First-principles data

crystal; symmetry; method; result
Cu2Al2Te3Se; C2; GW (G₀W₀@r²SCAN); "calculated least direct gap 2.21 eV; calculated band gap with spin-orbit coupling 2.11 eV; calculated least direct gap with spin-orbit coupling 2.11 eV"
delafossite CuAlO2; R-3m, rhombohedral; GW (G₀W₀@r²SCAN); "calculated least direct gap 3.92 eV; quasiparticle weight at valence top 0.69; quasiparticle weight at conduction bottom 0.74; calculated band gap with spin-orbit coupling 3.41 eV; calculated least direct gap with spin-orbit coupling 3.91 eV"